clean (100)-oriented TiN surface, N atom (bonded to 2 C) of intact adsorbed 1,2,4-triazole, θ = 0.86 nm⁻² by r2SCAN ΔSCF on r2SCAN+rVV10 geometries (remark: not checked against measurements) → initial-state part of the N 1s shift (relative to N bonded to 2 C in gaseous triazole, after adding the adsorbate-free surface's work function) 0.44 eV